{"formula": "amorphous GeS2", "case": "reaction S-S + HF → S-F + H-S of one molecule with one S-S bond, at one 2.06 Å bond picked for a low transition state, with the attacked S bonded to 2 S, and the leaving S to 1 S and 1 Ge at an angle of 96° to the bond, in the product", "xc": "r2SCAN+rVV10", "remark": "a learned potential made the glass", "d(S_attacked–S_leaving) [angstrom]": 2.92, "S···F separation of the attacked centre and the guest molecule's F [angstrom]": 1.64, "r(F_mol···H_transferred) [angstrom]": 5.16, "internuclear distance r from the migrating H to the leaving-group S [angstrom]": 1.35}